Calculated properties

LaAuCu2 in Cmcm by GGA-PBEsol -> formation energy -0.37 eV per atom
ZrTi5Fe4Cu2 in I4/mmm by MS2 (remark: doubtful: it includes the strain energy of another functional's geometry) -> formation energy -0.27 eV per atom
NbGeTe4 in Cmc21 by DFT-LDA (remark: doubtful: it includes the strain energy of another functional's geometry) -> formation energy -0.23 eV per atom
WO3 in Pbcn by GGA-PBEsol -> formation energy -2.21 eV per atom; vs observed: WO3 (monoclinic, P21/c): formation enthalpy -842.7 kJ/mol (298 K)